Computed values

r²SCAN+D3(BJ) predicts that an ultrathin sheet of O<sub>2</sub>Sn (bilayer, 0° twist, O atop O) has a CBM depth below vacuum of 5.75 eV.
DFT-LDA gives a sheet of Bi2Se3 a CBM depth below vacuum of 5.15 eV.
PBE+D3(BJ) predicts that an ultrathin sheet of CdI<sub>2</sub> (bilayer, parallel stacking, I over Cd) has a CBM depth below vacuum of 4.02 eV.
PBE+D3 predicts that an ultrathin sheet of ordered In<sub>0.5</sub>Ga<sub>0.5</sub>Te (2L, θ = 180°, Te atop In) (remark: doubtful) has a CBM depth below vacuum of 4.25 eV.
PBEsol+D3 gives a sheet of SnZnTe2 (two layers, parallel, Te over Zn) (remark: doubtful) a CBM depth below vacuum of 5.36 eV.
DFT (PBE) gives an ultrathin sheet of SSeW (bilayer, parallel stacking, S over Se) (remark: doubtful) a CBM depth below vacuum of 3.22 eV.
PBE+D3(BJ) predicts that an ultrathin sheet of PtSe<sub>2</sub> (bilayer, 180° twist, Se above subsurface Se) (remark: doubtful) has a CBM depth below vacuum of 4.45 eV.
PW91 gives an ultrathin sheet of ordered AlSe<sub>0.5</sub>S<sub>0.5</sub> (bilayer, parallel stacking, Se over Al) (remark: doubtful) a CBM depth below vacuum of 4.14 eV.
PBE+D3(BJ) gives a sheet of MgCl2 (two layers, parallel, Cl over Cl) a CBM depth below vacuum of 2.30 eV.
HSEsol predicts that a sheet of Bi2SeTe2 (two layers, turned 180°, Te over Se) (remark: doubtful) has a CBM depth below vacuum of 5.28 eV.
DFT-LDA predicts that a sheet of GaSe (two layers, parallel, Se over Se) has a CBM depth below vacuum of 4.11 eV.
rev-vdW-DF2 predicts that an ultrathin sheet of SeTeW (2L, θ = 180°, Se atop Te) (remark: doubtful) has a CBM depth below vacuum of 3.40 eV.